Ti_{Hf}-v_{O} in m-HfO2 (O site with 3 Hf ligands, mean bond length 2.08 Å, net spin moment 2 μB when the charge is 0 and 1 μB when it is -1, metastable geometry at charge -1) was studied in r2SCAN (remark: the spin is unsure), where its mass-weighted displacement ΔQ between charge states 0 and -1 equals 3.12 amu^½ Å and its maximum ionic displacement between the 0 and -1 charge states equals 0.17 Å.
A vacancy of O next to a vacancy of Zr in HfZrO4 (Pc) (on the O site with 2 Hf + 1 Zr neighbours at a mean 2.11 Å, net spin 1 μB at charge +1 and 0 μB at charge 0, in a metastable form at charge 0) was studied in HSE06, where its mass-weighted displacement ΔQ between charge states +1 and 0 equals 2.89 amu^½ Å and its maximum ionic displacement between the +1 and 0 charge states equals 0.28 Å.
C on O's site in rutile SnO2 (P42/mnm) (net spin 1 μB at charge +5 and 0 μB at charge +4, in a metastable form at charge +4) was studied in DD-r²SCAN (remark: it has rearranged away from the named sites; one charge is never the lowest (negative U); the same atoms are lower as another defect; an unsure charge correction), where its mass-weighted displacement ΔQ between charge states +5 and +4 equals 4.43 amu^½ Å and its maximum ionic displacement between the +5 and +4 charge states equals 0.28 Å.
Within HSE06, Mg_{C}-H_{i} in C (Fd-3m) (spin magnetic moments of 1 and 0 μB in charge states 0 and -1, respectively) is found to have a mass-weighted displacement ΔQ between charge states 0 and -1 of 0.38 amu^½ Å and a maximum ionic displacement between the 0 and -1 charge states of 0.07 Å.
N on Si's site next to Sn on Si's site in diamond cubic Si (Fd-3m) (net spin 0 μB at charge +1 and 1 μB at charge 0) was studied in HSE06, where its mass-weighted displacement ΔQ between charge states +1 and 0 equals 2.34 amu^½ Å and its maximum ionic displacement between the +1 and 0 charge states equals 0.32 Å.
O_i near the a-La2O3/a-SiO2 interface (charge-dependent bonding (0: 3 La + 1 O, -2: 4 La), 3.3 Å within a-La2O3 from interface 1) was studied in HSE06 (remark: one site in one model; the defect moves or rebonds away from this site; not converged with the cell's size; this method missed its lab check; includes rebonding), where its mass-weighted displacement ΔQ between charge states 0 and -2 equals 24.0 amu^½ Å.
Within HISS, C on O's site next to interstitial Cu in alpha-quartz SiO2 (P3221) (net spin 1 μB at charge -2 and 0 μB at charge -3, in a metastable form at charge -2) (remark: one charge is never the lowest (negative U); an unsure charge correction) is found to have a mass-weighted displacement ΔQ between charge states -2 and -3 of 1.86 amu^½ Å and a maximum ionic displacement between the -2 and -3 charge states of 0.11 Å.
Within DD-r²SCAN, Zn_{Ga}-v_{As} in GaAs (μ_tot(q = 0) = 0 μB, μ_tot(q = -1) = 1 μB, q = 0 in a metastable atomic configuration) (remark: one charge is never the lowest (negative U)) is found to have a mass-weighted displacement ΔQ between charge states 0 and -1 of 5.35 amu^½ Å and a maximum ionic displacement between the 0 and -1 charge states of 0.59 Å.
Os_{Ti} in rutile (TiO2) (spin magnetic moments of 2 and 3 μB in charge states +2 and +1, respectively) was studied in r2SCAN (remark: depends on the cell's size), where its mass-weighted displacement ΔQ between charge states +2 and +1 equals 1.25 amu^½ Å and its maximum ionic displacement between the +2 and +1 charge states equals 0.07 Å.
Within DD-r²SCAN, Fe_{Ga}-Sn_{Ga} in GaN (μ_tot(q = +1) = 5 μB, μ_tot(q = 0) = 4 μB, q = 0 in a metastable atomic configuration) is found to have a mass-weighted displacement ΔQ between charge states +1 and 0 of 0.95 amu^½ Å and a maximum ionic displacement between the +1 and 0 charge states of 0.09 Å.
Co_{Mg} in MgO (μ_tot(q = +1) = 2 μB, μ_tot(q = 0) = 3 μB, q = +1 in a metastable atomic configuration) was studied in HSE06 (remark: a lower electronic state was found), where its mass-weighted displacement ΔQ between charge states +1 and 0 equals 1.56 amu^½ Å and its maximum ionic displacement between the +1 and 0 charge states equals 0.17 Å.
Zn_{In} in c-In2O3 (6-fold O-coordinated In site, mean distance 2.19 Å, total magnetic moment 2 μB for q = +1 and 1 μB for q = 0) was studied in HSE06 (remark: the same atoms are lower as another defect), where its mass-weighted displacement ΔQ between charge states +1 and 0 equals 3.14 amu^½ Å and its maximum ionic displacement between the +1 and 0 charge states equals 0.27 Å.
Within HSE06, a substitutional vanadium impurity at the Si site next to interstitial H in 4H-SiC (P63mc) (Si(k) site, total magnetization 1 μ_B (q = -1) and 2 μ_B (q = -2)) is found to have a mass-weighted displacement ΔQ between charge states -1 and -2 of 0.59 amu^½ Å and a maximum ionic displacement between the -1 and -2 charge states of 0.07 Å.
Ir_{Ti} in tetragonal SrTiO3 (I4/mcm) (spin magnetic moments of 2 and 1 μB in charge states +1 and 0, respectively) was studied in HSE06 (remark: depends on the cell's size; may include a distortion of the host itself), where its mass-weighted displacement ΔQ between charge states +1 and 0 equals 1.61 amu^½ Å and its maximum ionic displacement between the +1 and 0 charge states equals 0.09 Å.
C_{S} in tungstenite (WS2) (P63/mmc) (spin magnetic moments of 1 and 0 μB in charge states -1 and -2, respectively) was studied in HSE06 (remark: an unsure charge correction), where its mass-weighted displacement ΔQ between charge states -1 and -2 equals 1.44 amu^½ Å and its maximum ionic displacement between the -1 and -2 charge states equals 0.05 Å.
C_{N}-v_{Al} in AlN (spin magnetic moments of 1 and 0 μB in charge states +3 and +2, respectively) was studied in r2SCAN (remark: it has rearranged away from the named sites; the same atoms are lower as another defect; an unsure charge correction), where its mass-weighted displacement ΔQ between charge states +3 and +2 equals 2.03 amu^½ Å and its maximum ionic displacement between the +3 and +2 charge states equals 0.28 Å.